Simulation summary

Q: What does DD-RSH-CAM give for P_La in rhombohedral LaAlO3?
A: The nearest-neighbor P-O distance (charge state +2) is 1.49 Å, the displacement of P from the lattice site in charge state +2 is 1.07 Å, the nearest-neighbor P-O distance (charge state 0) is 1.65 Å and the displacement of P from the lattice site in charge state 0 is 0.92 Å.